Simulation summary

AcInLi2O4 (#121) by r²SCAN => E above hull 57 meV atom⁻¹, atomisation energy per atom 4.98 eV atom⁻¹, calculated density 6.61 g/cm^3, formation enthalpy with spin-orbit coupling -2.428 eV atom⁻¹
Al2CoY (#63) by r²SCAN => average imaginary part of the interband relative permittivity (800–2500 nm) 28
BeCrS7Y3 (#173) by r²SCAN => n-type DOS effective mass 5.0 m₀, effective density of states for electrons at T = 300 K 2.8e+20 cm⁻³, energy offset of the next same-spin conduction band 0.00 eV, mh 1.0 m₀, density-of-states mass md* for holes 1.3 m₀, effective density of states at the valence band edge at 300 K 3.6e+19 cm⁻³
Y8P3NS4 (R-3m) by r²SCAN => nearest-neighbour Y–N distance 2.57 Å, nearest-neighbour Y–P distance 2.73 Å, nearest-neighbour Y–S distance 2.79 Å
CdPSbSr2 (#36) by r²SCAN+rVV10 => mean Bader atomic volume of strontium 20.9 Å3, mean Bader atomic volume of cadmium 23.7 Å3, mean Bader atomic volume of antimony 45.9 Å3, mean Bader atomic volume of phosphorus 38.3 Å3
ScHf2N3 (P-3m1) by r²SCAN => ε1 at 633 nm -9.7, imaginary part of the relative permittivity at 633 nm 1.4
Bi3InMo2O12 (#15) by r²SCAN => nearest-neighbour Mo–O distance 1.74 Å, nearest-neighbour In–O distance 2.13 Å, nearest-neighbour Bi–O distance 2.16 Å
Au5Cu (#38) by r²SCAN => Im ε_inter at ħω = 0.5 eV 42, Im ε_inter at ħω = 0.75 eV 11, Im ε_inter at ħω = 1 eV 4.5, Im ε_inter at ħω = 1.25 eV 3.5, Im ε_inter at ħω = 1.5 eV 2.7, Im ε_inter at ħω = 2 eV 7.0